r2SCAN predicts that a (100)-oriented B-type yttrium oxide surface (O termination above Y, from the bulk band edges) has an ionization potential of 5.57 eV.

r2SCAN predicts that a pair made of a N-on-O substitution and a Si-on-Ga substitution in IGZO (InGaZnO4) [P2/m, No. 10] (ordered mixed crystal) has a charge-state transition level (+3/+2) referenced to the VBM of -0.32 eV, a charge-state transition level (+2/+1) referenced to the VBM of -0.52 eV and a charge-state transition level (+1/0) referenced to the VBM of 0.67 eV.

HSE06 predicts that a pair made of an Y-on-Al substitution and a Zr-on-Al substitution in 2H-aluminum nitride has a total magnetic moment in charge state +1 of 0 μB, a total magnetic moment in charge state 0 of 1 μB and a total magnetic moment in charge state -1 of 2 μB.

HSE06 gives the (11-20) surface of Ge8Te7Se [R3m] (ending in half a plane of Ge2Te4 over Ge, from the bulk band edges) an electron affinity of 4.02 eV.

r2SCAN+rVV10 with HSE06 band edges predicts that Na on Au's site in Na2AuSb [Cmcm] (in the growth that favours it most) has a defect formation energy at mid-gap of 0.64 eV.

r2SCAN with HSE06 band edges gives a Nd-on-Y substitution in OS2Y2 [P21/c, No. 14] (Wyckoff position 4e at (0.36, 0.55, 0.25)) (remark: 4f levels left out) a charge-state transition level (+1/0) referenced to the VBM of 0.09 eV and a charge-state transition level (+1/0) under the CBM of 3.49 eV.

HSE06 predicts that a N-on-O substitution in K2NiF4-type dicalcium silicate (Wyckoff 4c, x = 0, y = 0.5, z = 0) has a charge-state transition level (+1/0) referenced to the VBM of 1.02 eV, a charge-state transition level (+1/0) under the CBM of 5.11 eV, a charge-state transition level (0/−1) referenced to the VBM of 2.18 eV and a charge-state transition level (0/−1) under the CBM of 3.94 eV.

r2SCAN with HSE06 band edges predicts that a Cr-on-Ca substitution in CaSiSr [Pnma, No. 62] has a charge-state transition level (+2/+1) referenced to the VBM of 0.04 eV, a charge-state transition level (+2/+1) under the CBM of 0.81 eV, a charge-state transition level (+1/0) referenced to the VBM of 0.27 eV, a charge-state transition level (+1/0) under the CBM of 0.59 eV, a charge-state transition level (0/−1) referenced to the VBM of 0.46 eV and a charge-state transition level (0/−1) under the CBM of 0.39 eV.

HSE06 predicts that a (01-111)-oriented SSb2Te2 surface [R-3m, No. 166] (Te termination above Sb, from the bulk band edges) has an electron affinity of 4.16 eV.

r2SCAN predicts that a (001)-oriented AsIrLa surface [I41md, No. 109] (La termination above As and, on the other side, Ir termination above As) has a mean E_surf of 1.47 J/m² and an azimuthally averaged mean surface stress (tensile > 0) of -0.6 N/m.

r2SCAN predicts that a dilute B solute on Si's site in W5Si3 [I4/mcm] (remark: with a chemical potential of -0.47 eV for the replaced atom) has a solution energy relative to the elemental solute of -0.22 eV.

r2SCAN predicts that a neutral vacancy on the Si sublattice in AsCdPSi [I212121, No. 24] (Si-rich conditions) (remark: ends as As on Si's site beside a vacancy of As) has an E_form of 2.47 eV.